| Formula | Symmetry | Functional | Calculated direct gap E_g,dir [eV] |
|---|---|---|---|
| KCuCl2 | P4/mmm, no. 123 | DFT-PBE | 0.818 |
| ordered Mg0.2Cd0.8O | Cm, no. 8 | AM05 | 0.213 |